crystal; functional; remark; energy of a form that breaks surface bonds, relative to the lowest intact form [eV]
Mn 3-mer on Si(111) with a complete CH3 termination of one CH3 on every top Si atom; r²SCAN+rVV10; "this method missed its lab check; reactions weren't searched for, so a lower one may exist"; -4.19
adsorbed Ni3 cluster on an α-cristobalite SiO2(101) slab with areal densities of 2.4 nm⁻² for OSi(CH3)3 and 2.4 nm⁻² for OH; r²SCAN+rVV10; "this method missed its lab check; reactions weren't searched for, so a lower one may exist"; -0.19